Task: estimate the PBEsol result for AlCuCoTi (P4mm) ((001)-plane biaxial strain: +1.6%).
Answer: DOS within ~0.2 eV of E_F 0.759 states/eV per atom, average Fermi velocity 2.868 10⁵ m/s, energy relative to the unstrained structure 3.553 meV/atom and average in-plane normal stress (+ tensile, − compressive) 2.712 GPa

Task: estimate the LDA result for SnVS4 (P2/m) (in the VSnSe4 lattice).
Answer: net magnetization 0.00 μ_B/atom